| formula | symmetry | system | method | remark | result |
|---|---|---|---|---|---|
| amorphous InGaZnO4 | - | O atom (neighbours Ga at 1.88 Å (which has 4 O), Ga at 1.91 Å (4 O), Zn at 2.05 Å (4 O), Zn at 2.23 Å (4 O); 2.73 Å from the defect) at an O vacancy holding two H (charge 0; as two H on metals; the missing O was bonded to 2 Ga and 1 Zn; nearest metals Ga at 1.9 Å, Zn at 2.1 Å, Ga at 2.5 Å, Ga at 3.1 Å and Zn at 3.4 Å) | LAK ΔSCF on r2SCAN geometries | not checked against measurements; a learned potential made the glass | ΔE_B(O 1s) with respect to the pristine-film O average 1.22 eV |
| stepped Cl-covered Si(001)-(2×1) with SB steps of the rebonded type | - | reaction Si2H6(g) + Cl* → SiH3* + SiH3Cl(g) (exchange with a surface group; the two bonds swap partners) at a surface Si atom that is rebonded to a step, 4.73 nm² surface cell | HSE06-D3(BJ)//r2SCAN+rVV10 | not checked against measurements; other bonds change too; the product isn't quite the equation's | barrier for the back reaction of the adsorbed products 0.57 eV |
| the gas-phase dissociative electron attachment e⁻ + Ge(CH2tBu)Cl3 → GeCl3⁻ + CH2tBu | - | - | r2SCAN-D4//ωB97X-D3(BJ) | not checked against measurements | thermochemical onset at 0 K -0.76 eV |
| CH3NH2 on the Ru/Si-terminated CsCl-type RuSi(110) surface | - | - | r2SCAN+rVV10//rev-vdW-DF2 | the same calculation in rev-vdW-DF2 missed its lab check on binding energies | Gibbs adsorption energy within the harmonic approximation at 200 °C and 10 Pa -0.01 eV; Gibbs adsorption energy within the harmonic approximation at 300 °C and 10 Pa 0.24 eV; Gibbs adsorption energy within the harmonic approximation at 400 °C and 10 Pa 0.48 eV |
| the gas-phase dissociative electron attachment e⁻ + Sn(dmamp) → Sn + dmamp⁻ | - | dmamp: 1-dimethylamino-2-methyl-2-propoxo | ωB97M-V//ωB97X-D3(BJ) | not checked against measurements; an atom's spin-orbit lowering may be too small | thermochemical onset at 0 K 1.79 eV |
| hydroxylated monoclinic ZrO2 (-111) surface with a bridging OH density of 4.5 nm⁻² | - | bis(dimethylamino)dimethylsilane adsorbed, 1.33 nm² supercell | transition-state theory on ωB97M-V//r2SCAN+rVV10 | not checked against measurements; includes a rearrangement of the surface | Arrhenius activation energy E_a,des for desorption of the intact molecule, T = 250 °C 1.59 eV; common logarithm of k_des in s⁻¹ for the molecularly adsorbed species leaving intact at 150 °C 2.0; common logarithm of k_des in s⁻¹ for the molecularly adsorbed species leaving intact at 250 °C 5.7; common logarithm of k_des in s⁻¹ for the molecularly adsorbed species leaving intact at 350 °C 8.1; common logarithm of k_des in s⁻¹ for the molecularly adsorbed species leaving intact at 450 °C 9.9 |
| regular Si-Si bond + O near the SiO2/Si(001) interface (model 3) | - | 1.6 Å from interface 1 on the Si side | DFT-r2SCAN | one site in one model; one charge is only metastable; the same calculation in HSE06 missed its lab check | ε(+1/0) − E_VBM, Si -1.43 eV |
| Nb(N(CH3)2)5 adsorbate on the Si-terminated NbSi2(10-12) slab | - | - | r2SCAN+rVV10//rev-vdW-DF2 | the same calculation in rev-vdW-DF2 missed its lab check on binding energies | Gibbs adsorption energy within the harmonic approximation at 200 °C and 10 Pa 0.45 eV; Gibbs adsorption energy within the harmonic approximation at 300 °C and 10 Pa 0.74 eV; Gibbs adsorption energy within the harmonic approximation at 400 °C and 10 Pa 1.03 eV |
| Ru | P6_3/mmc, No. 194 | substitutional Cu solute on the Ru site at a coherent (10-12) twin boundary | DFT-r2SCAN | - | Bader charge of Cu on the tighter site in the fault plane 0.03 e; Cu nearest-neighbour distance at the tighter fault-plane site 2.523 Å; Bader charge of Cu far from the fault 0.07 e; d_NN(Cu) far from the fault 2.645 Å; relaxation volume Ω_rel in the bulk-like region distant from the fault -1.2 Å^3 |
| amorphous indium zinc oxide with an atomic In:Zn ratio of 2:1 | - | O atom (bonded to 3 In and 1 Zn; 2.85 Å from the defect) at an O vacancy (charge 0; the missing O was bonded to 3 In; nearest metals In at 1.4 Å, In at 2.1 Å, In at 2.4 Å, In at 3.3 Å and In at 3.3 Å) | LAK on r2SCAN geometries | such values missed their lab check; a learned potential made the glass | ¹⁷O quadrupole coupling constant (C_Q) 2.13 MHz |
| alpha-As2Te3 | C2/m | interstitial W | DFT-HSE06 | this charge state isn't settled | shortest W–Te separation, defect charge +4 2.50 Å; shortest W–Te separation, defect charge +3 2.49 Å; shortest W–As separation, defect charge +1 2.55 Å; shortest W–As separation, defect charge 0 2.56 Å |
| GaN | - | vacancy-vacancy pair (V_Ga–V_N), charge +1, spin 1/2, about C1 symmetry, nucleus: Ga with 4 N at 1.92 to 1.95 Å, 1.92 Å from the atom with the most spin | PBEsol on HSE06 geometries | - | ⁶⁹Ga nuclear quadrupole coupling eQV_zz/h -12.8 MHz; atomic spin population (Voronoi partitioning) -0.001 electrons |
| a-Al2O3 with OH coverage of 7.2 nm⁻² | - | O atom (bonded to C and Si, and to Al of the surface) of intact adsorbed SiMe3(OMe), adsorbed at an areal density of 0.90/nm² | r2SCAN ΔSCF on r2SCAN+rVV10 geometries | not checked against measurements; one small patch, and a learned potential made the glass; the surface is metastable, as it has a lower form | core-level O 1s binding-energy shift (relative to O bonded to C and Si in gaseous SiMe3(OMe)) 1.01 eV; initial-state part of the O 1s shift (relative to O bonded to C and Si in gaseous SiMe3(OMe)) 2.08 eV; final-state (screening) part of the O 1s shift (relative to O bonded to C and Si in gaseous SiMe3(OMe)) -1.07 eV |
| bare Cu(111) | - | Hf(NO3)4 adsorbed on a full inhibitor layer of acetic acid (bound by AcOH → C2H3O2* + ½ H2; 6.7 per nm²), 1.48 nm² cell | optB88-vdW//r2SCAN+rVV10 | not checked against measurements; the adsorbed precursor has a lower state, perhaps behind a barrier | non-dissociative adsorption energy (negative if bound) -0.79 eV |
| 4H-SiC | - | molybdenum incorporated on the silicon sublattice, at a cubic (k) Si lattice site, total spin moment 2 μB in the 0 charge state and 3 μB in the -1 charge state | DFT-HSE06 | the spin is unsure; such values missed their lab check | E(q = 0, R_eq of q = -1) − E(q = 0, R_eq of q = 0) 0.29 eV; electron–phonon coupling strength (Huang–Rhys factor) in charge state 0, from the geometry of charge state -1 3.8; effective phonon energy ħΩ in charge state 0, along the 0/-1 configuration coordinate 67 meV; E(q = -1, R_eq of q = 0) − E(q = -1, R_eq of q = -1) 0.26 eV; electron–phonon coupling strength (Huang–Rhys factor) in charge state -1, from the geometry of charge state 0 3.5; effective phonon energy ħΩ in charge state -1, along the 0/-1 configuration coordinate 61 meV |
| aqueous cleavage of the Si-O bond of Si(OH)-O at a bridgehead of the cage Si(OSiH2O)3SiH (a cluster model of SiO2) by acid hydrolysis with H3O⁺ | - | 3 additional explicit water molecules, 1 M etchant, associative mechanism | ωB97M-V/SMD//B3LYP-D4 | this method missed its lab check; probably too high, as the hydronium must stay beside the bond | gas-phase electronic energy component of the Gibbs free energy of activation at 25 °C -22.5 kJ/mol; continuum solvation contribution to the Gibbs energy of activation at 25 °C 44.7 kJ/mol; ΔZPE term of the free-energy barrier ΔG‡ at 25 °C 5.0 kJ/mol; thermal enthalpy correction to ΔG‡ (excluding ZPE) at 25 °C -5.6 kJ/mol; entropic barrier −TΔS‡ at 25 °C 71.2 kJ/mol |
| beta-Si3N4 | P63/m | interstitial Ta, charge -2, spin 1/2, about C1 symmetry, nucleus: Si with 4 N at 1.71 to 1.75 Å, 3.46 Å from the atom with the most spin, mean of 2 alike | DD-PBE0 on HSE06 geometries | a lower, rearranged state exists | atomic spin population (Voronoi partitioning) 0.003 electrons |
| amorphous indium gallium oxide with an atomic In:Ga ratio of 1:2 | - | O atom (bonded to 1 In and 3 Ga; 2.56 Å from the defect) at an O vacancy holding one H (charge +1; as H on metal; the missing O was bonded to 2 In and 2 Ga; nearest metals Ga at 1.8 Å, Ga at 2.2 Å, In at 2.3 Å, In at 2.7 Å and Ga at 3.5 Å) | DFT-r2SCAN | such values missed their lab check; a learned potential made the glass; includes a lasting rearrangement of the glass | ¹⁷O quadrupole coupling constant (C_Q) -2.69 MHz; EFG asymmetry parameter η 0.74 |
| ligand-exchange pathway from TaF5 + Al(CH3)2Cl to TaClF4 + Al(CH3)2F in the gas phase | - | - | ωB97X-D3(BJ) | - | molar reaction entropy Δ_rS at T = 298 K and p = 1 bar 10.2 J/(mol K); change in zero-point energy on reaction -0.2 kJ/mol |
| the first transition state in the aqueous cleavage of the Si-O bond of Si(OSiH3)F2-OSiH3 (a cluster model of SiO2) by H2F3⁻ | - | 3 further explicit waters, etchant at 1 mol/L, associative path; at this point: Si-F forms and H transfer | B3LYP-D4/C-PCM | - | length of the Si–O bond to the leaving group 1.608 Å; absolute value of the imaginary frequency 163 cm-1; length of the forming Si–F bond 2.378 Å; angle of the bond being formed to the leaving-group bond 80 degrees |
| a-InGaZnO (In:Ga:Zn = 5:1:6) | - | In atom (bonded to 5 O; 2.61 Å from the defect) at an O vacancy holding one H (charge -1; as H on metal; the missing O was bonded to 2 In and 2 Zn; nearest metals In at 1.6 Å, In at 1.9 Å, In at 2.5 Å, Zn at 2.5 Å and Zn at 2.8 Å) | HSE06 on r2SCAN geometries | such values missed their lab check, which had only other elements; a learned potential made the glass; it may ionize in a larger cell; metals trap two of the electrons, and in HSE06 such forms are almost never as stable as charge +1; includes a lasting rearrangement of the glass | ¹¹⁵In C_Q -171 MHz |
| hexagonal La2O3 | - | zinc incorporated on the lanthanum sublattice | DFT-HSE06 | r2SCAN misplaces the host's 4f levels; the host's gap may be too narrow; not checked against measurements | (+/-) charge transition level above the VBM 1.33 eV; (+/-) charge transition level below the CBM 3.94 eV; (-/3-) charge transition level above the VBM 4.58 eV; (-/3-) charge transition level below the CBM 0.70 eV |
| Al3Ti | I4/mmm, No. 139 | titanium self-interstitial, D0_22 structure | DFT-r2SCAN | not checked against measurements; its lowest form is Ti on Al's site plus Al interstitial; uses lower magnetic states in which it wasn't relaxed | migration volume along c 4.4 Å^3; attempt frequency ν* along the c axis (Vineyard) 16 THz; unstable-mode frequency (magnitude) at the saddle point for diffusion along [001] 2.8 THz |
| CoCp2 adsorbed on bare monoclinic HfO2(-111) | - | adsorbed without dissociation, 0.76/nm² | HSE06-D3//r2SCAN+rVV10 | not checked against measurements | adsorption energy (negative if bound) -1.16 eV |
| anion fragmentation (La(SH)3⁻ → La(SH)2 + SH⁻, gas phase) | - | - | ωB97M-V//ωB97X-D3(BJ) | not checked against measurements | dissociation energy at 0 K 3.10 eV |
| quartz (SiO2) | P3_221, No. 154 | sulfur-vacancy pair (S_O–V_O), total magnetic moment 1 μB for q = +1 and 0 μB for q = 0, metastable configuration at q = 0 | DFT-r2SCAN | one charge is never the lowest (negative U); such energies were too low in their lab check | vertical emission energy for radiative electron capture at charge state +1 1.15 eV; vertical absorption energy for exciting an electron from the defect at charge 0 to the conduction band 3.95 eV; photon energy of vertical emission on hole capture at charge 0, if radiative 2.66 eV; vertical photoionization energy for hole emission from charge state +1 5.46 eV |
| gaseous Hf(NMe2)2(OEt) | - | name: bis(dimethylamido)(ethoxo)hafnium | ωB97M-V//ωB97X-D3(BJ) | - | ΔE_relax (cation, neutral geometry → cation geometry) -0.27 eV; change in anion energy upon geometry optimization from the neutral structure -0.05 eV |
| amorphous In-Zn oxide (In:Zn = 1:5) | - | In atom (neighbours O at 2.04, 2.08, 2.12, 2.13 and 2.20 Å; nearest metal Zn at 2.86 Å), defect-free, quenched sample 2 | r2SCAN ΔSCF | not checked against measurements; a learned potential made the glass | ΔE_B(In 3d) with respect to the pristine-film In average -0.56 eV |
| AlAs | - | lithium incorporated on the aluminum sublattice, defect charge -2, conc. 1E20 cm-3, temp. 300 K, relaxation-time approx., w/o free-carrier scattering | PBEsol (partly with r2SCAN force constants) + T-matrix and Boltzmann transport | the same calculation in r2SCAN missed its lab check on dopants that give free carriers; the defect's scattering is probably a little low; the change in the bonds probably reaches beyond the atoms calculated | vibrational frequency below which modes carry 50% of the phonon heat flux 1.4 THz; Λ_ph at 50% cumulative κ_ph 440 nm |
| the gas-phase reaction RhCp(CO)2 → RhCp(CO) + CO | - | - | a collision-limit estimate on PBE0-D3(BJ) | not checked against measurements; a ground state's spin is unsure | maximum possible log10 k∞ at 200 °C, k∞ in s⁻¹ -8.3; maximum possible log10 k∞ at 300 °C, k∞ in s⁻¹ -3.7; maximum possible log10 k∞ at 400 °C, k∞ in s⁻¹ -0.5 |
| NbN | P-6m2, No. 187 | vacancy-assisted cobalt migration, N-site substitutional–vacancy pair, vacancy also on the N site | RPBE on r2SCAN geometries | not checked against measurements; a lower path may be missing; activation energies built on it missed their lab check | activation energy for migration within the (001) plane 2.88 eV; peak energy of the highest impurity–vacancy exchange step, measured from the most strongly bound impurity–vacancy pair 0.32 eV |
| gas-phase ion-pair formation e⁻ + Ga(SiMe3)Cl2 → Ga(SiMe3)Cl⁺ (rearranged) + Cl⁻ + e⁻ | - | - | ωB97M-V//ωB97X-D3(BJ) | not checked against measurements | thermochemical onset at 0 K 6.01 eV |